Simulation summary

Crystal; Symmetry; Case; Functional; Result
cubic Mn2CoIn; F-43m, cubic; Pb-on-In substitution (PbIn), 1 in 8; PBEsol+DMFT; "maximum dynamically screened moment of a d shell in the paramagnetic state 3.292 μB; maximum short-time (τ = 0) d-shell moment 3.507 μB"
Zr3TiN4; P-1; O substituting for N (next to 1 Ti and 5 Zr), 1 in 16; HSE06; density of states within about 0.4 eV of the Fermi energy 0.310 states/eV per atom
tetragonal V4GaPb; P4/mmm, tetragonal; -; r²SCAN; "power reflection coefficient at 589 nm 51.25 %; n at 589 nm 4.034; n at 193 nm 1.517; optical extinction coefficient at a wavelength of 193 nm 2.558"
HfNb2C3; P-3m1; Zr substituting for Nb, 1 in 8; r²SCAN; substitution energy E_sub -0.8 eV